DFT results

We ran r²SCAN+rVV10 on an unsupported (110) nanosheet comprising 6 cationic layers of t-ZrO2 (P42/nmc) (indexed with a = 3.6 Å, b = 3.6 Å, c = 5.2 Å, 2 × (O → NH) per 26 Å² on each surface) (remark: not checked against measurements; it may have no barrier to the lower form; only metastable) and found that its effective coordination number (ECN) in cation layer 1 from the surface, top and bottom averaged is 5.0, its effective coordination number (ECN) in cation layer 2 from the surface, top and bottom averaged is 6.7 and its effective coordination number (ECN) in cation layer 3 from the surface, top and bottom averaged is 6.5.

When a free-standing (100) film of 8 cation layers cut from tetragonal (P42/nmc) HfO2 (indexed on a 3.6 × 3.6 × 5.2 Å cell, with 1 HCl taken up on each face per 37 Å² cell) is calculated with r²SCAN+rVV10 (remark: not checked against measurements), the effective coordination number (ECN) in cation layer 1 from the surface, top and bottom averaged is 5.9, the effective coordination number (ECN) in cation layer 2 from the surface, top and bottom averaged is 7.0, the effective coordination number (ECN) in cation layer 3 from the surface, top and bottom averaged is 6.5 and the effective coordination number (ECN) in cation layer 4 from the surface, top and bottom averaged is 6.7.

We ran r²SCAN+rVV10 on a free-standing (110) film of 7 cation layers cut from tetragonal (P42/nmc) Hf0.5Zr0.5O2 (indexed on a 3.6 × 3.6 × 5.2 Å cell, Hf and Zr in alternate planes, bare) (remark: not checked against measurements; the film left that phase as it relaxed, and what it became depends on the search) and found that its effective coordination number (ECN) in cation layer 1, counting from the face with higher E_vac is 4.7, its effective coordination number (ECN) in cation layer 2, counting from the face with higher E_vac is 5.8, its effective coordination number (ECN) in cation layer 3, counting from the face with higher E_vac is 6.4, its effective coordination number (ECN) in cation layer 4, counting from the face with higher E_vac is 6.5, its effective coordination number (ECN) in cation layer 5, counting from the face with higher E_vac is 6.5 and its effective coordination number (ECN) in cation layer 6, counting from the face with higher E_vac is 6.3.